{"compound": "InP", "space_group": "F-43m", "system": "S on P's site at the In core of the 30° Shockley partial, Burgers vector 1/6⟨112⟩, line along ⟨110⟩, glide plane (111), core structure: glide set, with its core atoms paired along the line, one defect per 16.7 Å of line", "method": "DFT (r2SCAN)", "dNN(S), bulk, q = +1 [angstrom]": 2.65, "Löwdin charge of S in the bulk, charge state +1 [e]": -0.28}